Simulation summary

formula, case, method, remark, result
Si vacancy near the SiO₂/Si(001) interface (model 3), "3.3 Å into the Si from interface 2, at a site bonded to 4 Si", HSE, one site in one model; one charge is only metastable; the defect moves or rebonds away from this site; a nearby site is lower; this method missed its lab check, "thermodynamic transition level ε(+2/+1) relative to the Si valence band maximum -0.30 eV; depth of the (+2/+1) transition level below the Si conduction band edge 1.43 eV; E(+2/+1) − EV, with EV of amorphous SiO₂ 3.85 eV; CTL (+2/+1) depth below the a-SiO₂ CBM 3.62 eV"
an N vacancy with added 2 F near the interface of Si3N4 on Si(001), 0.1 Å into the Si from interface 1, TASK, one site in one model; one charge is only metastable; the same calculation in HSE06 missed its lab check, thermodynamic transition level ε(0/-1) relative to the Si valence band maximum 1.19 eV
Si3≡Si• dangling bond near the HfO₂/Si(001) interface, "d = 0.6 Å into Si, interface 1: upper Si(001)/HfO₂", HSE, one site in one model; this method failed its lab check, thermodynamic transition level ε(0/-1) relative to the Si valence band maximum 0.85 eV
a Si dangling bond (backed by two Si and one O) near the interface of HfSiO4 on Si(001), "0.6 Å into the Si from interface 2, the lower (001) face of Si against HfSiO4", TASK, one site in one model; the same calculation in HSE06 failed its lab check, thermodynamic transition level ε(+1/0) relative to the Si valence band maximum 0.12 eV
"O vacancy near the interface of a Hf₀.₅Zr₀.₅O₂ and SiO₂ bilayer on Si(001), Hf₀.₅Zr₀.₅O₂ outermost", "2.8 Å into the amorphous Hf0.5Zr0.5O2 from interface 3, the second interface of SiO2 with Hf0.5Zr0.5O2, at a site bonded to 1 Hf + 3 Zr", r²SCAN, one site in one model; a metastable level in HSE06; the defect moves or rebonds away from this site; a lower structure may be missing; the same calculation in HSE06 missed its lab check, thermodynamic transition level ε(+2/+1) relative to the Si valence band maximum 0.72 eV
vacant O site near the junction of Si₂N₂O with the (001) surface of Si, "d = 1.8 Å from interface 2 into a-Si₂N₂O, local coordination 2 × Si", r²SCAN, one site in one model; a lower state of another sort isn't counted; the same calculation in HSE06 missed its lab check, thermodynamic transition level ε(+1/0) relative to the Si valence band maximum 0.35 eV
(001) silicon with a Si₄O₅N₂ overlayer, "Si dangling bond (backed by three Si, a model of the Pb1 centre) with N in place of the Si near the interface, 1.1 Å on the silicon side of interface no. 2", HSE, one site in one model; one charge is only metastable; this method missed its lab check, thermodynamic transition level ε(+1/0) relative to the Si valence band maximum -1.41 eV